Computed values

Within RPBE//r2SCAN+rVV10, the reaction PCl3(g) → PCl2* + Cl* (dissociative adsorption) at the two atoms of one dimer (bare Si and bare Si) on (001)-oriented Si with an otherwise Cl-saturated 2×1 surface reconstruction (simulation cell of area 2.36 nm²) (remark: r2SCAN+rVV10 missed its lab check on barriers) is found to have an energy barrier relative to the adsorbed reactants of -0.31 eV, a barrier height measured from the separated reactants of 0.09 eV, a reverse barrier of 1.53 eV and an overall energy barrier (largest rise from any state to a subsequent one) of 0.41 eV.

Within ωB97M-V//r2SCAN+rVV10, the reaction O-SiCl3* + H → O-SiCl2* + HCl (ligand's removal by a hydrogen atom; following O-H* + SiCl4 → O-SiCl3* + HCl; the grafted Si is bonded to one O of the surface) on silanol-terminated SiO$_2$(101) in the α-cristobalite structure, α$_{OH}$ = 4.9 OH/nm² (single silanols only) (surface supercell of 1.63 nm²) (remark: not checked against measurements) is found to have an activation barrier relative to the adsorbed state of 0.86 eV, an E$_{TS}$ − E(separated reactants) of 0.88 eV, a reverse reaction barrier relative to the adsorbed product state of 0.78 eV and an overall energy barrier including desorption (largest rise from any state to a later one) of 0.88 eV.